Computed values

When Ba2ZnBr3Cl3 (P3) is calculated with HSE06, the computed lowest direct bandgap is 4.71 eV.
When KIO2F2 (Pca21) is calculated with HSE06, the computed lowest direct bandgap is 5.73 eV.